1. RuPd$_{3}$ [Pm-3m, no. 221], on the lattice of FePd3: TM electronic density of states near the Fermi level (within about 0.2 eV) 1.485 states/eV per atom